Within Boltzmann equation in the hybrid HSE06, CsCuMoTe$_4$ (I$\bar{4}$, No. 82) (temperature: 300) is found to have an average κ$_L$ at 300 K (HSE06, BTE) of 0.48 W m⁻¹ K⁻¹, a lowest directional lattice thermal conductivity at 300 K from the Boltzmann transport equation with HSE06 of 0.21 W m⁻¹ K⁻¹, a ratio of κ$_L$ along the most conductive direction to that along the least conductive at 300 K (Boltzmann transport, HSE06) of 4.81, a phonon ⟨Γ/ω⟩ at 300 K (HSE06, BTE) of 6.00 % and a relative weight of the Wigner coherence term in κ$_{lat}$ at 300 K (BTE with the HSE06 hybrid functional) of 13.27 %.
LiHCO3 (P-1) (temperature: 300) was studied in Boltzmann equation in the hybrid HSE06+D3, where its average κ$_L$ at 300 K (HSE06, BTE) equals 2.48 W m⁻¹ K⁻¹, its lowest directional lattice thermal conductivity at 300 K from the Boltzmann transport equation with HSE06 equals 2.00 W m⁻¹ K⁻¹, its ratio of κ$_L$ along the most conductive direction to that along the least conductive at 300 K (Boltzmann transport, HSE06) equals 1.52, its phonon ⟨Γ/ω⟩ at 300 K (HSE06, BTE) equals 7.70 % and its relative weight of the Wigner coherence term in κ$_{lat}$ at 300 K (BTE with the HSE06 hybrid functional) equals 16.23 %.